NH2/NH-terminated amorphous Si3N4 (4.3 NH2/nm², 4.3 NH/nm²), reaction [C4H10O3Si]H* + RuO4 → [C4H10O3Si]ORuO2(OH)* at a full inhibitor layer of butyltrihydroxysilane (bound by Si(nBu)(OH)3 + NH2* → SiC4H11O3* + NH3; 3.4 per nm²), less one molecule per cell,, slab cell with a surface area of 1.16 nm² by rev-vdW-DF2//r2SCAN+rVV10 (remark: not checked against measurements; its edge-sharing tetrahedra may be unusually reactive; one patch of a glass that a learned potential made; the reference layer relaxed to a lower form; the slab has a lower form) → transition-state energy (relative to the separated reactants) 0.52 eV, activation barrier (from the adsorbed state) 1.27 eV, reaction energy (from the separated reactants to the adsorbed products) -0.80 eV
clean (100) surface of TiN, reaction [C4H10O3Si]H* + MoCl5 → [C4H10O3Si]MoCl4* + HCl at a full inhibitor layer of butyltrihydroxysilane (bound by Si(nBu)(OH)3 → SiC4H11O3* + ½ H2; 5.6 per nm²), less one molecule per cell,, slab cell with a surface area of 1.78 nm² by rev-vdW-DF2//r2SCAN+rVV10 (remark: not checked against measurements; the adsorbed precursor is ionized, so this holds only at about one per cell) → activation barrier (from the adsorbed state) 1.97 eV
the reaction Ru(tmm)(CO)3(g) + 7 N2O(g) → Ru(s) + 3 CO2(g) + 4 CO(g) + 3 H2(g) + 7 N2(g), tmm: trimethylenemethane by ωB97M-V with measured sublimation enthalpies (remark: this method missed its lab check) → reaction enthalpy at 298 K -19.39 eV
gas-phase ion-pair process e⁻ + Co(OAc)2 → Co(OAc)⁺ + OAc⁻ + e⁻ by r2SCAN-D4//ωB97X-D3(BJ) (remark: not checked against measurements) → thermochemical threshold energy at 0 K 8.95 eV
amorphous 1:1:2 indium-gallium-zinc oxide, Ga atom (neighbours O at 1.83, 1.84 and 1.92 Å; H at 1.60 Å; nearest metal Ga at 2.97 Å; 1.6 Å from the defect) at an O vacancy holding one H (charge +1; as H on metal; the missing O was bonded to 1 In, 1 Ga and 1 Zn; nearest metals Ga at 1.6 Å, In at 2.1 Å, Zn at 2.4 Å, Zn at 3.2 Å and Zn at 3.3 Å) by HSE06 ΔSCF on r2SCAN geometries (remark: not checked against measurements; a learned potential made the glass; without the cell's charged background, about 0.2 eV higher per unit of positive charge) → core-level Ga 2p binding-energy shift (relative to its element's mean in the defect-free film) 0.24 eV
clean AlN(10-10), band of the wag of NH2 bonded to Al and N (one mode per cell) at the reacting site after the step N2H4(g) → N2H3* + H* (at two bonded surface atoms (bare Al and bare N)), A_cell = 1.2 nm² by DFT-PBEsol (remark: the product may have lower forms) → harmonic wavenumber 1155 cm-1
OH- and H-passivated Si(100)-2×1 (one of each per dimer, OH lining one side of the row and H the other), surface Si atom (bonded to 3 Si, and to O of the adsorbate; 1.5 Å below the adsorbate-free surface's top heavy atom) beside reacted acetone (turned into C3H7O (with H from the slab, on Si)), at a coverage of 0.85/nm² by PBEsol ΔSCF on r2SCAN+rVV10 geometries (remark: other products may be lower) → core-level Si 2p3/2 binding energy (from the vacuum level of the adsorbate-free surface, calibrated to one measured line) 104.36 eV, core-level Si 2p3/2 binding-energy shift (relative to the substrate's own line) 0.65 eV
Sc-substituted polar orthorhombic Hf0.5Zr0.5O2 with Sc on 12.5% of cation sites and 3.12% of the O sites vacant to compensate it, (001) thin film under +2% epitaxial strain, equal biaxial, one Hf14Zr14Sc4O62 SQS supercell, single-domain, Cartesian 1 along the longest lattice vector of the polar cell, 3 along +P with fluorite as the zero of polarization by DFT-r2SCAN (remark: not checked against measurements; the polar phase is strongly distorted) → piezoelectric constant e33 -1.50 C/m², piezoelectric constant e31 -2.39 C/m², piezoelectric constant e32 -1.75 C/m², piezoelectric constant e15 -0.32 C/m², piezoelectric constant e24 0.48 C/m²
unsupported 6-cation-layer (001) slab cleaved from ferroelectric o-Hf0.5Zr0.5O2 (Pca21), polar axis c, Hf and Zr in alternate planes, with 1 × (O²⁻ added on the positive face and O²⁻ taken off on the negative face) per 26 Å² cell, faces named by its polarization as cut by LDA on r2SCAN+rVV10 geometries (remark: not checked against measurements) → energy of the crystal that it was cut from relative to the bulk monoclinic (P21/c) phase 43.9 meV per cation
the aqueous cleavage of the Si-O bond of Si(OH)2-O in the ring Si(OH)2O(Si(OH)2O)3 (a cluster model of SiO2) by acid hydrolysis with H3O⁺, 3 further explicit waters, etchant at 1 mol/L, associative path by LC-ωPBE-D3(BJ)/SMD//B3LYP-D4 (remark: this method missed its lab check; in ωB97M-V/SMD it lies below a neighboring minimum, so is no barrier from that side; probably too high, as the hydronium must stay beside the bond) → Gibbs energy of the first transition state relative to the separated reactants (Si-O forms, 25 °C) 69.6 kJ/mol, Gibbs energy of the second transition state relative to the separated reactants (H transfer, 25 °C) 79.0 kJ/mol
model SiOCH: methylated a-SiO2, 2.8 Si-CH3 nm⁻², 1.4 OH nm⁻², bis(ethylcyclopentadienyl)ruthenium adsorbed on a full inhibitor layer of methanesulfonic acid (bound by MeSO3H + OH* → CH3SO3* + H2O; 0.7 per nm²), slab cell with a surface area of 1.45 nm² by HSE06-D3(BJ)//r2SCAN+rVV10 (remark: not checked against measurements; one patch of a glass that a learned potential made; the slab may have a lower form) → molecular adsorption energy (negative if bound) -0.77 eV
the reaction TaF5* → TaF4* + F* on Al-terminated Al3Ta(110) by rev-vdW-DF2 → Ta-F distance in the transition state (breaking bond) 2.45 Å, magnitude of the transition state's imaginary frequency (rigid slab) 73 cm-1, net Bader charge on the adsorbate in the transition state -2.33 e, zero-point correction to the forward barrier -0.02 eV
outward migration of hydrogen at the Si-terminated (112) face of tetragonal MoSi2, 1.2 H atoms/nm², from the most stable subsurface site within 2.15 Å of the surface to the most stable surface site, tunneling neglected by r2SCAN+rVV10 + harmonic transition-state theory on rescaled rev-vdW-DF2 geometries and vibrations (remark: not checked against measurements) → log10 of the rate constant in s⁻¹ (200 °C) 7.7, log10 of the rate constant in s⁻¹ (300 °C) 8.7, log10 of the rate constant in s⁻¹ (400 °C) 9.3
hydroxylated (-111) surface of monoclinic HfO2 with terminal and bridging OH coverages of 2.3 and 2.3 nm⁻², respectively, HfCl4 adsorbed, slab cell with a surface area of 1.31 nm² by transition-state theory on rev-vdW-DF2//r2SCAN+rVV10 (remark: not checked against measurements) → Arrhenius activation energy of molecular desorption (250 °C) 2.37 eV, log10 of the rate constant of molecular desorption in s⁻¹ (150 °C) -10.5, log10 of the rate constant of molecular desorption in s⁻¹ (250 °C) -5.1, log10 of the rate constant of molecular desorption in s⁻¹ (350 °C) -1.5, log10 of the rate constant of molecular desorption in s⁻¹ (450 °C) 1.1
ZrN(100)-supported Ag_3 cluster (bare support), most stable structure located, not reacted with the substrate by DFT-PBEsol (remark: the same calculation in r2SCAN+rVV10 missed its lab check) → binding energy per atom against isolated adatoms (positive if bound) 0.21 eV, energy per atom relative to the bulk metal 0.94 eV, binding energy per atom against free atoms (positive if bound) 2.15 eV
gaseous Pt(CO)2(CNMe), name: dicarbonyl(methyl isocyanide)platinum by B2GP-PLYP-D3(BJ)//ωB97X-D3(BJ) (remark: not checked against measurements) → vertical ionization energy 8.41 eV, adiabatic ionization energy 7.58 eV, vertical electron affinity 0.39 eV, adiabatic electron affinity 0.81 eV, anion vertical detachment energy 1.31 eV